Calculations on a (10$\bar{1}$) slab of WTa$_{12}$O$_{33}$ [C2, No. 5] with r2SCAN+rVV10 yield an IP of 5.59 eV.
With r2SCAN+rVV10, we obtain for a (111) slab of BiAuBa$_2$ [Fm$\bar{3}$m, No. 225] an IP of 2.90 eV.
Calculations on a (001) slab of RuRb$_2$O$_4$ [Pnma, No. 62] with DFT-r2SCAN yield an IP of 3.44 eV.
With r2SCAN+rVV10, we obtain for the (001) surface of Tl3S2 [P21] an IP of 4.65 eV.